Calculated properties

We ran r2SCAN on an In atom (bonded to 5 O; to 6 O without the defect; 3.30 Å from the defect) at interstitial H (charge -1; as H on metal; nearest metals In at 1.9 Å, In at 2.0 Å, Ga at 2.7 Å, In at 3.1 Å and Zn at 3.2 Å) in amorphous In-Ga-Zn-O (In:Ga:Zn = 2:3:1) (remark: such values missed their lab check, which had only other elements; a learned potential made the glass; usually not the lowest form at this charge; includes a lasting rearrangement of the glass) and found that its ¹¹⁵In C_Q is -197 MHz and its EFG tensor asymmetry is 0.56.
We ran r²SCAN on HSE06 geometries on Cr on La's site in hexagonal La2O3 (P-3m1) (charge -1, spin 2, about C1 symmetry, nucleus: O with 1 Cr at 2.00 Å and 3 La at 2.34 to 2.49 Å, 2.0 Å from the atom with the most spin, mean of 2 alike) (remark: in a test radical the isotropic part was over 25% off the all-electron value) and found that its isotropic hyperfine interaction with the oxygen-17 nucleus is -0.39 MHz and its anisotropic ¹⁷O hyperfine coupling constant b (A∥ = a + 2b) is 1.30 MHz.
We ran r2SCAN on a Zn atom (bonded to 4 O; 3.37 Å from the defect) at interstitial H (charge -1; as a hydroxyl; nearest metals Zn at 2.6 Å, In at 2.7 Å, Ga at 2.8 Å, Zn at 2.8 Å and In at 2.8 Å) in amorphous In-Ga-Zn oxide (In:Ga:Zn = 5:1:6) (remark: such values missed their lab check; a learned potential made the glass; it may ionize in a larger cell; metals trap two of the electrons, and in HSE06 such forms are almost never as stable as charge +1) and found that its C_Q(⁶⁷Zn) is 20.6 MHz and its EFG tensor asymmetry is 0.72.
When the complex formed by a substitutional Pt atom and the Li interstitial (Pt(Si)–Liᵢ) in c-Si (total magnetic moment 1 μB for q = 0 and 2 μB for q = -1) is calculated with HISS (remark: the spin is unsure; such values missed their lab check), the Franck–Condon relaxation energy in charge state 0 after a vertical transition from charge state -1 is 0.12 eV, the mean number of phonons emitted (Huang–Rhys factor) on relaxing in charge state 0 from the charge -1 geometry is 5.3, the effective phonon energy at charge 0, 0/-1 configuration coordinate is 22 meV, the Franck–Condon relaxation energy in charge state -1 after a vertical transition from charge state 0 is 0.12 eV, the mean number of phonons emitted (Huang–Rhys factor) on relaxing in charge state -1 from the charge 0 geometry is 5.7 and the effective phonon energy at charge -1, 0/-1 configuration coordinate is 21 meV.
When gaseous SiCl(OH) (name: chloro(hydroxo)silicon) is calculated with G0W0@ωB97X-D3(BJ)//ωB97X-D3(BJ), the EB of occupied level 1 (numbered from the HOMO, degenerate levels grouped) is 10.2 eV, the EB of occupied level 2 (numbered from the HOMO, degenerate levels grouped) is 12.2 eV, the EB of occupied level 3 (numbered from the HOMO, degenerate levels grouped) is 13.7 eV, the EB of occupied level 4 (numbered from the HOMO, degenerate levels grouped) is 13.9 eV, the EB of occupied level 5 (numbered from the HOMO, degenerate levels grouped) is 15.9 eV and the EB of occupied level 6 (numbered from the HOMO, degenerate levels grouped) is 19.3 eV.
We ran rev-vdW-DF2 on the band of the antisymmetric C-H stretch of CH2 bonded to C and Zn (mixed with the antisymmetric C-H stretch of CH3 bonded to C; one mode per cell) at the reacting site after the step ZnEt2 → ZnEt* + Et* on bare rhodium (111) substrate (supercell cross-section 1.0 nm²) (remark: such values missed their lab check in r2SCAN+rVV10; the product may have lower forms) and found that its harmonic frequency is 2999 cm-1.
We ran LAK on r²SCAN geometries on an O atom (bonded to 1 In, 1 Ga and 2 Zn; 3.60 Å from the defect) at an O vacancy (charge +2; the missing O was bonded to 1 In, 1 Ga and 2 Zn; nearest metals Zn at 2.1 Å, Zn at 2.3 Å, In at 2.4 Å, Ga at 2.4 Å and Zn at 3.3 Å) in amorphous In-Ga-Zn-O (In:Ga:Zn = 2:1:3) (remark: such values missed their lab check; a learned potential made the glass; the sign means little, as η is near 1) and found that its electric quadrupole coupling constant C_Q of the O-17 nucleus is -1.67 MHz.
When an O atom (bonded to 2 In and 1 Ga; 2.67 Å from the defect) at an O vacancy holding two H (charge 0; as two H on metals; the missing O was bonded to 1 In and 2 Ga; nearest metals Ga at 2.1 Å, In at 2.1 Å, Ga at 2.4 Å, Ga at 3.2 Å and In at 3.7 Å) in amorphous In-Ga-Zn oxide (In:Ga:Zn = 3:2:1) is calculated with LAK on r²SCAN geometries (remark: such values missed their lab check; a learned potential made the glass), the electric quadrupole coupling constant C_Q of the O-17 nucleus is 3.95 MHz.
When an O atom (neighbours Ga at 1.90 Å (which has 4 O), Ga at 1.91 Å (4 O), Ga at 1.93 Å (4 O); 2.78 Å from the defect) at an O vacancy (charge 0; the missing O was bonded to 2 Ga and 1 Zn; nearest metals Ga at 1.7 Å, Zn at 1.7 Å, Ga at 2.4 Å, Ga at 3.2 Å and Ga at 3.5 Å) in amorphous ternary oxide containing gallium and zinc in a mole ratio of 2 to 1 is calculated with r²SCAN with half a core hole (remark: such values missed their lab check; a learned potential made the glass), the change in oxygen K-edge X-ray absorption onset energy from that of the same atom without the defect is -0.10 eV and the ΔE_centroid (O K-edge XAS, relative to the same atom without the defect) is -0.23 eV.
We ran HSE06 on r²SCAN geometries on crystalline silicon (Fd-3m) with 7.7×10²⁰ cm⁻³ of beryllium impurities occupying 1.56% of the lattice sites (periodic charge-neutral doping, pristine r2SCAN lattice constants, SOC not included) (remark: this method missed its lab check) and found that its rigid-band optical mass of the undoped host at the same hole density is 0.394 m₀ and its unscreened ħω_p (undoped host, rigid bands, same hole concentration) is 2.33 eV.
When the reaction Ni(tmeda)Cl* + Al(CH3)2Cl2* → Ni(tmeda)(CH3)Cl* + Al(CH3)Cl2* on Al-terminated Ni2Al3(10-11) (tmeda: tetramethylethylenediamine) is calculated with r²SCAN+rVV10//rev-vdW-DF2 (remark: this method puts whole depositions too far uphill; a bond is so stretched that an adsorbate may be little more than its pieces), the ΔEr (each adsorbed species calculated separately) is 0.10 eV.
When a bilayer of GaSe-type Ga2SSe (S-Ga-Ga-Se from the bottom) on PtSe2 midway between AbC AccA and AbC BaaB stacking (sites lettered from the bottom, anions in capitals, strained to a common lattice) is calculated with rev-vdW-DF2 (remark: not checked against measurements), the potential step (top vacuum minus bottom vacuum) is 359.7 mV.
We ran HSE06 on Mg on Si's site next to N on C's site in 4H-SiC (P63mc) (4H polytype, charge +1, spin 1, on the hexagonal site of C and the quasi-cubic site of Si, about Cs symmetry, nucleus: C with 4 Si at 1.88 to 1.90 Å, 2.9 Å from the atom with the most spin, mean of 2 alike) and found that its carbon-13 contact hyperfine coupling is 4.98 MHz, its dipolar ¹³C hyperfine coupling constant T (A∥ = a_iso + 2T) is 3.07 MHz, its Voronoi spin population of the atom is 0.056 electrons, its l = 0 projected spin population in the atom's PAW sphere is 0.003 electrons and its Np↑ − Np↓ in the atom's PAW sphere is 0.034 electrons.
When the ligand transfer F* + HBr → Br* + HF, which hands Br to a top In atom (originally bonded to 3 O and 3 F) on fluorinated bixbyite In₂O₃(111) with 3.4 F/nm² (1.78 nm^2 surface supercell) is calculated with r²SCAN+rVV10, the bromine-indium distance in the transition-state geometry, for the bond that forms is 3.01 angstrom, the hydrogen-fluorine distance in the transition-state geometry, for the bond that forms is 1.39 angstrom, the hydrogen-bromine distance in the transition-state geometry, for the bond that breaks is 1.51 angstrom, the length of the shortest of 3 scissile F-In bonds in the transition-state geometry is 2.25 angstrom, the F–In separation at the saddle point (longest of 3 bonds broken in the reaction) is 2.88 angstrom and the lower limit of the imaginary vibrational frequency at the transition state is 95 cm-1.
When an O atom (bonded to 2 In and 2 Ga; 2.64 Å from the defect) at an O vacancy holding one H (charge +1; as H on metal; the missing O was bonded to 3 Ga; nearest metals Ga at 1.9 Å, Ga at 2.3 Å, Ga at 2.7 Å, Ga at 2.9 Å and Ga at 2.9 Å) in amorphous ternary oxide containing indium and gallium in a mole ratio of 1 to 2 is calculated with LAK on r²SCAN geometries (remark: such values missed their lab check; a learned potential made the glass), the electric quadrupole coupling constant C_Q of the O-17 nucleus is -1.42 MHz.
We ran rev-vdW-DF2//r²SCAN+rVV10 on the ligand transfer F* + Al(C2H5)3 → C2H5* + AlF(C2H5)2, which hands C2H5 to a top Zr atom (originally bonded to 6 F) on β-ZrF₄(-111) surface (1.80 nm^2 surface supercell) (remark: not checked against measurements) and found that its energy of the lowest-energy bound state located relative to the separated reactants is -1.27 eV and its ΔE (most strongly bound state found → separated products) is 1.45 eV.
We ran ωB97M-V/SMD//B3LYP-D4 on NH₂OH-induced Si-O bond rupture in the Si(OSiH₃)₂F-OSiH₃ cluster model of SiO₂ in aqueous media with the reagent's O as the donor atom (3 added explicit waters, c(etchant) = 1 mol/L, along the associative path) (remark: this method missed its lab check) and found that its product complex (PC) electronic energy relative to infinitely separated reactants is -52.8 kJ/mol.
We ran rev-vdW-DF2 on cyclo[CH₂CH₂CH₂CH₂CH₂CH₂](ads) → cyclo[CH₂CH₂CH₂CH₂CH₂CH](ads) + H(ads) on Si/Ti-terminated TiSi₂(131) (C54 structure, axes a < b < c) (remark: not checked against measurements) and found that its ΔEr (each adsorbed species calculated separately) is 0.24 eV.
When O on an interstitial site at the 180° domain boundary on (100) in polar orthorhombic Hf₀.₅Zr₀.₅O₂ (Pca2₁) (tetragonal pattern reversed, polar layers in register, cation planes alternating along c, charge -2, defect at (0, 0, 0.5) in the non-polar parent cell, one defect per 51 Å² of wall) is calculated with r²SCAN+rVV10 (remark: not checked against measurements; the extra O can hold its layer partly reversed; the wall slides freely from some places; uncorrected for its images' field, which can attract the wall), the binding energy of the defect to the domain wall, positive for attraction is 0.367 eV.
When Mn replacing Al (Mn(Al)) in zinc-blende AlSb (q = -1, S = 5/2, without phonon–carrier scattering, n_def = 1×10²⁰ cm⁻³) is calculated with r²SCAN + T-matrix and Boltzmann transport (remark: this method missed its lab check on dopants that give free carriers; leaves out scattering by the defect's spin or reorientation), the average inverse relaxation time for phonon-defect scattering at 0.5 THz (mass term only) is 0.0037 ns⁻¹, the average inverse relaxation time for phonon-defect scattering at 1 THz (mass term only) is 0.080 ns⁻¹, the average inverse relaxation time for phonon-defect scattering at 1.5 THz (mass term only) is 1.0 ns⁻¹, the average inverse relaxation time for phonon-defect scattering at 2 THz (mass term only) is 4.6 ns⁻¹ and the average inverse relaxation time for phonon-defect scattering at 3 THz (mass term only) is 3.3 ns⁻¹.
When the complex formed by Li replacing Zn and a Zn-on-Ga antisite (Li(Zn)–Zn(Ga)) in indium gallium zinc oxide (InGaZnO₄) (P2/m, monoclinic) (Ga and Zn ordered in rows, charge +1, spin 3/2, about C1 symmetry, nucleus: In with 6 O at 2.15 to 2.24 Å, 4.45 Å from the atom with the most spin) is calculated with HSE06, the ¹¹⁵In nuclear quadrupole coupling constant is 187 MHz, the asymmetry parameter of the electric-field-gradient (EFG) tensor is 0.51, the Voronoi spin population of the atom is -0.001 electrons, the l = 0 projected spin population in the atom's PAW sphere is -0.002 electrons and the Nd↑ − Nd↓ in the atom's PAW sphere is 0.001 electrons.
When F on N's site next to Fe on Ga's site in wurtzite GaN (P63mc) (in its lowest form at each charge) is calculated with HSE06 (remark: not checked against measurements), the trap level Et − Ev (+/2+) is 1.06 eV, the d(ET − EV)/dp, +2/+1 level is 2 meV/GPa and the d[EC − ε(+2/+1)]/dP is 36 meV/GPa.
We ran r²SCAN+rVV10 on Se-doped layered hexagonal Zn₀.₆₇Mg₀.₃₃O, held flat, with Se on 8.33% of anion sites (unstressed, disorder represented by a single Zn₃₂Mg₁₆O₄₄Se₄ quasirandom cell) and found that its crystal volume per cation-sublattice site is 23.96 Å3 and its ratio of lattice constants c/a is 1.278.
We ran r²SCAN + harmonic transition-state theory on Cl diffusing interstitially in Ag (Fm-3m, cubic) (Cl₂ pressure of 1 bar, dilute limit assumed, compound phases excluded) (remark: not checked against measurements) and found that its log10 P (permeability in atoms/m/s, T = 100 °C) is -13.9, its log10 P (permeability in atoms/m/s, T = 400 °C) is 0.3 and its log10 P (permeability in atoms/m/s, T = 800 °C) is 6.9.